Computed values

Task: estimate the DD-PBE0 on HSE06 geometries result for the Ga(Si)-Vac(Si) associate in diamond cubic elemental silicon (charge 0, spin 1/2, about Cs symmetry, nucleus: Si with 4 Si at 2.36 Å, 3.83 Å from the atom with the most spin).
Answer: local spin population from Voronoi analysis 0.033 electrons

Q: What does PBEsol on HSE06 geometries give for a vacancy of C next to a vacancy of Si in 4H-SiC (P63mc) (4H polytype, charge +1, spin 3/2, on the hexagonal site of C and the hexagonal site of Si, about C3v symmetry, nucleus: Si with 4 C at 1.85 to 1.89 Å, 1.85 Å from the atom with the most spin, mean of 3 alike) (remark: a state with opposed spins is lower; not HSE06's ground state; not a gapped ground state in this method)?
A: The local spin population from Voronoi analysis is 0.012 electrons.